Computed values

compound; space group; system; method; remark; substitution energy [eV]
Mg4IrRhSn2; P-6m2; cobalt atom occupying a rhodium lattice site, 1/4 substitution; PET-OMat-S (machine-learned potential); -; 1.35
CaNb2Ru3; P4/mmm; molybdenum atom occupying a niobium lattice site, 1/8 substitution; PET-OMat-S (machine-learned potential); -; 1.09
L10 AuCu; P4/mmm; Co substituting for Cu, 1 in 16; PET-OMat-S (machine-learned potential); -; 0.91
Ti2IrSi2; P4/mbm; gold atom occupying an iridium lattice site, 1/8 substitution; r²SCAN; -; 1.85
In2Te5; P1; manganese atom occupying an indium lattice site (site 2 of 2), 1/8 substitution; r2SCAN+rVV10; doubtful: it includes the strain energy of another functional's geometry; 0.41
CdBi2; I4122; gallium atom occupying a cadmium lattice site, 1/8 substitution; r2SCAN+SOC; doubtful: it includes the strain energy of another functional's geometry; 0.29
Nb4CoP; P4/mcc; arsenic atom occupying a phosphorus lattice site, 1/4 substitution; AM05; doubtful: it includes the strain energy of another functional's geometry; 1.05
PtTe; R-3m; beryllium atom occupying a platinum lattice site, 1/14 substitution; PET-OMat-S (machine-learned potential); doubtful: it includes the strain energy of another functional's geometry; 1.20
Ta2VO6; P42/mnm; lutetium atom occupying a tantalum lattice site, 1/8 substitution; r²SCAN; not the ground state; -2.07
Bi3S4; R-3m; selenium atom occupying a sulfur lattice site (3-fold site), 1/16 substitution; PET-MAD-S 1.6 (machine-learned potential); doubtful: it includes the strain energy of another functional's geometry; -0.04
Mg3MoN4; Pmn21; gallium atom occupying a magnesium lattice site (site 1 of 2), 1/12 substitution; r²SCAN; -; 2.63
ε-Ti2N; P42/mnm; carbon atom occupying a nitrogen lattice site, 1/8 substitution; MACE-MPA-0 (machine-learned potential); -; 1.92
AgGaSe2; P-4m2; aluminum atom occupying a gallium lattice site, 1/8 substitution; LDA; doubtful: it includes the strain energy of another functional's geometry; -0.74
ordered Ge0.875Si0.125; Pm; aluminum atom occupying a germanium lattice site (site 7 of 7), 1/28 substitution; PET-OMat-S (machine-learned potential); -; 0.28
PbN3Br; Pnma; oxygen atom occupying a nitrogen lattice site (site 3 of 3), 1/24 substitution; GGA-PBEsol; -; 0.27
TiSn3S4Se4; Pm; bismuth atom occupying a tin lattice site (site 3 of 3), 1/6 substitution; vdW-DF2; doubtful: it includes the strain energy of another functional's geometry; 0.79
Al6As5Sb; P-4m2; beryllium atom occupying an aluminum lattice site (site 3 of 3), 1/12 substitution; MACE-MPA-0 (machine-learned potential); -; 0.58
SiBi4Te7; P-3m1; Sn substituting for Bi (site 1 of 2), 1 in 16; r²SCAN; doubtful: it includes the strain energy of another functional's geometry; 0.21
NpPd2Si2; I4/mmm; germanium atom occupying a silicon lattice site, 1/10 substitution; LDA; "not the ground state; doubtful: it includes the strain energy of another functional's geometry"; 0.45
Bi2OS2; Cmc21; tin atom occupying a bismuth lattice site (3-fold site), 1/12 substitution; HSE; doubtful: it includes the strain energy of another functional's geometry; 0.51
K2Te3; Pnma; bismuth atom occupying a tellurium lattice site (6-fold site), 1/24 substitution; r2SCAN+D3(BJ); -; 0.32
B20 NiSi; P213; Ti substituting for Ni, 1 in 16; r2SCAN+rVV10; -; -0.30
Ag2CdSnSe4; Pm; zinc atom occupying a cadmium lattice site, 1/4 substitution; GGA-PBEsol; -; -0.28
ordered Sn0.4Ge0.2Si0.4; C2/m; aluminum atom occupying a germanium lattice site, 1/6 substitution; HSE; doubtful: it includes the strain energy of another functional's geometry; 0.41
TlSe-type In0.5Ga0.5Te; -; tin atom occupying a tellurium lattice site, 1/16 substitution; r2SCAN+SOC; doubtful: it includes the strain energy of another functional's geometry; 1.67
ordered Mg0.25Zn0.75La; Pmmm; calcium atom occupying a lanthanum lattice site (next to 6 La, 2 Mg and 6 Zn), 1/16 substitution; GGA-PBEsol; -; 0.12
Ga6AlAs4Sb3; Cm; Bi substituting for Sb (site 3 of 3), 1 in 9; GGA-PBEsol; -; 0.51
InGa5S6; P3m1; tin atom occupying an indium lattice site, 1/4 substitution; MACE-MPA-0+D3(BJ) (machine-learned potential); -; 0.27
CuNiIrS4; Imma; rhodium atom occupying an iridium lattice site, 1/4 substitution; GGA-PBEsol; -; -0.27
chalcopyrite AgAlS2; I-42d; Pd substituting for Al, 1 in 8; r²SCAN; -; 4.26
Na3TeH; P63/mmc; iodine atom occupying a tellurium lattice site, 1/6 substitution; r²SCAN; -; 1.46
La2Sn2O7 pyrochlore; -; calcium atom occupying a lanthanum lattice site, 1/8 substitution; GGA-PBEsol; -; 3.54